Calculated properties

Cd2 F6 Pb1 in #139 (+3% biaxial strain in the (001) plane, other dimensions held) was studied in GGA-PBEsol, where its E_strained − E_unstrained equals 16.05 meV per atom and its average in-plane normal stress (+ tensile, − compressive) equals 5.458 GPa.